DFT results

[HSE06 ΔSCF on r2SCAN+rVV10 geometries] bare monoclinic ZrO2(-111), C atom (bonded to 3 H and Si; one of 6 alike) of intact adsorbed SiMe3(NHSiMe3), coverage 0.75 per nm² (remark: not checked against measurements; at best metastable, as a reacted form is lower): core-level C 1s binding-energy shift (relative to C bonded to 3 H and Si in gaseous SiMe3(NHSiMe3)) = 0.01 eV